Calculated properties

r2SCAN gives monoclinic Cu₂SbPS₆ (Cm) (remark: doubtful: the cell and its end members may not have kept one structure) an E_mix (ref. CuPS₃ and CuSbS₃, both C2/m) of 3.785 meV atom⁻¹.